{"compound": "CaLaPd2Zn2", "space_group": "P-3m1, #164", "method": "r2SCAN", "mean Bader atomic volume of calcium [Å³]": 14.2, "mean Bader atomic volume of lanthanum [Å³]": 22.6, "mean Bader atomic volume of palladium [Å³]": 27.4, "mean Bader atomic volume of zinc [Å³]": 19.7}
{"compound": "Li3Mg4Cu", "space_group": "P4/mmm", "method": "r2SCAN", "mean Bader atomic volume of lithium [Å³]": 4.0, "mean Bader atomic volume of magnesium [Å³]": 25.3, "mean Bader atomic volume of copper [Å³]": 36.4}
{"compound": "AgHgVO4", "space_group": "C2, #5", "method": "r2SCAN", "mean Bader atomic volume of silver [Å³]": 18.5, "mean Bader atomic volume of mercury [Å³]": 18.7, "mean Bader atomic volume of vanadium [Å³]": 7.5, "mean Bader atomic volume of oxygen [Å³]": 13.7}
{"compound": "Sr2TaVO6", "space_group": "P2_1/c, #14", "method": "r2SCAN+U", "mean Bader atomic volume of strontium [Å³]": 15.8, "mean Bader atomic volume of tantalum [Å³]": 8.8, "mean Bader atomic volume of vanadium [Å³]": 7.7, "mean Bader atomic volume of oxygen [Å³]": 12.8}
{"compound": "Cs2SrAs2O7", "space_group": "C2/c, #15", "method": "r2SCAN", "mean Bader atomic volume of cesium [Å³]": 34.2, "mean Bader atomic volume of strontium [Å³]": 17.6, "mean Bader atomic volume of arsenic [Å³]": 8.0, "mean Bader atomic volume of oxygen [Å³]": 17.7}
{"compound": "YFeSn2", "space_group": "P-1, #2", "method": "r2SCAN", "mean Bader atomic volume of yttrium [Å³]": 17.8, "mean Bader atomic volume of iron [Å³]": 17.3, "mean Bader atomic volume of tin [Å³]": 29.2}
{"compound": "KNp4O12", "space_group": "C2/m, #12", "method": "r2SCAN+U", "mean Bader atomic volume of potassium [Å³]": 17.0, "mean Bader atomic volume of neptunium [Å³]": 15.1, "mean Bader atomic volume of oxygen [Å³]": 16.7}
{"compound": "Ti4CN3", "space_group": "Pm-3m, #221", "method": "r2SCAN", "mean Bader atomic volume of titanium [Å³]": 7.7, "mean Bader atomic volume of carbon [Å³]": 12.3, "mean Bader atomic volume of nitrogen [Å³]": 11.3}